First-principles data

[r²SCAN] Ni10SiGe in P-1, no. 2 (remark: doubtful: it includes the strain energy of another functional's geometry): energy of mixing from Ni5Si and Ni5Ge in the C2/m structure = 1.113 meV/atom